formula  system  functional  remark  overlayer-induced change in work function ΔW [eV]
clean W(110) single-crystal surface  ordered monolayer of the phosphonic acid C4H11O3P (R-PO(OH)2 → RPO3H* + ½ H2, R = butyl), 4.72 molecules/nm², 1 per cell  r2SCAN+rVV10 on rev-vdW-DF2 geometries  this kind of calculation missed its lab check; such changes were mostly too negative  -3.26